MoV2N (P4/nmm, tetragonal) was studied in PET-OMat-S (machine-learned potential), where its bulk modulus equals 239 GPa.

Within PET-OMAD-S (machine-learned potential), CaInBr3 (R3m) (on the lattice of CaInCl3) is found to have a bulk modulus of 36 GPa.

Within SevenNet-0 (machine-learned potential), ordered Nb3Al0.5Ga0.5 (Amm2, orthorhombic) is found to have a bulk modulus of 161 GPa.

Au8Ag3 (C2/m, monoclinic) was studied in EAM (force field), where its bulk modulus equals 154 GPa.